Calculated properties

According to LAK on r2SCAN geometries, an In atom (bonded to 6 O; to 5 O without the defect; 2.76 Å from the defect) at interstitial H (charge +1; as a hydroxyl; nearest metals In at 2.3 Å, In at 2.5 Å, In at 2.8 Å, In at 2.8 Å and In at 2.8 Å) in amorphous indium-gallium oxide (2:1 In:Ga) (remark: such values missed their lab check, which had only other elements; a learned potential made the glass) has a ¹¹⁵In nuclear quadrupole coupling constant (C_Q) of 267 MHz.
At the LAK on r2SCAN geometries level, an In atom (bonded to 6 O; 3.46 Å from the defect) at interstitial H (charge -1; as H on metal; nearest metals In at 1.7 Å, In at 2.5 Å, In at 3.1 Å, In at 3.3 Å and In at 3.4 Å) in amorphous indium-zinc oxide (5:1 In:Zn) (remark: such values missed their lab check, which had only other elements; a learned potential made the glass; usually not the lowest form at this charge; includes a lasting rearrangement of the glass) shows a ¹¹⁵In nuclear quadrupole coupling constant (C_Q) of 257 MHz.
At the HSE06 on r2SCAN geometries level, an In atom (bonded to 6 O; 3.72 Å from the defect) at interstitial H (charge -1; as H on metal; nearest metals In at 1.9 Å, In at 2.0 Å, Zn at 2.9 Å, In at 3.1 Å and In at 3.1 Å) in amorphous indium-zinc oxide (2:1 In:Zn) (remark: such values missed their lab check, which had only other elements; a learned potential made the glass; usually not the lowest form at this charge; the sign means little, as η is near 1) shows a ¹¹⁵In nuclear quadrupole coupling constant (C_Q) of 209 MHz.